DFT results

## orthorhombic PtNiCu₂Al₄ (Pmmm), +2% biaxial (001) strain at constant perpendicular cell length
r2SCAN results
near-Fermi-level density of states (DOS, window half-width ≈ 0.2 eV): 0.234 states/eV per atom
strain energy per atom: 10.25 meV/atom
average of the two in-plane principal stresses (tension taken as positive): 6.024 GPa

## delafossite AgAlO2 (R-3m)
LDA results
remark: doubtful
orientationally averaged effective hole mass (harmonic average): 1.256 m_0